First-principles data

ordered Hf0.5Zr0.5MoSi (No. 31)
functional: SCAN+rVV10
computed E_g: 0.0 eV

ScAsTe (No. 129), (100)-oriented surface, 9.7 Å thick
functional: r2SCAN
computed E_g: 0.0 eV

MoNb11 (No. 65), (010)-oriented surface, 6.9 Å thick
functional: HSE03
computed E_g: 0.0 eV

Ni2PdAu3Zn6 (I4mm)
functional: PBEsol
computed E_g: 0.0 eV

Ba2MnB2O6 (C2/m)
functional: HSE06
remark: not the ground state
computed E_g: 4.6 eV

Ni2Sr2SbAsN (No. 1)
functional: HISS
computed E_g: 0.0 eV

AgW6, slab cut parallel to the (110) plane, t_film ≈ 8 Å, surface ∥ parent {521}_cubic, outermost W → Ta
functional: HSE06
computed E_g: 0.0 eV

Bi2O2Se (C2/c), (001) surface, 5.7 Å film
functional: GW (G0W0@PBEsol)
computed E_g: 3.6 eV

Zn2Au2MgBa (No. 164), (10-10)-oriented surface, 11.7 Å thick
functional: HSE06
computed E_g: 0.0 eV

Ta2Y2C3 (No. 12), (001)-oriented surface, 5.4 Å thick
functional: r²SCAN+D3(BJ)
computed E_g: 0.0 eV

WCo3 (I4/mmm), (100) surface, 3.6 Å film
functional: r2SCAN
computed E_g: 0.0 eV

Ta2PtGe2 (C2/m)
functional: HSE06
computed E_g: 0.0 eV

GaPdRuZr (No. 119), (100)-oriented surface, 4.2 Å thick
functional: HSEsol
computed E_g: 0.0 eV

Mn3Ge (No. 223)
functional: HSEsol
computed E_g: 0.0 eV
measured: Mn3Ge (phase not stated): band gap = 0 eV (a metal, no gap)

MgCdZnSe3 (P63mc), (10-10) surface, 3.6 Å film
functional: r²SCAN+D3(BJ)
computed E_g: 2.6 eV

Fr2ThI6 (P-3m1)
functional: MS2
computed E_g: 3.4 eV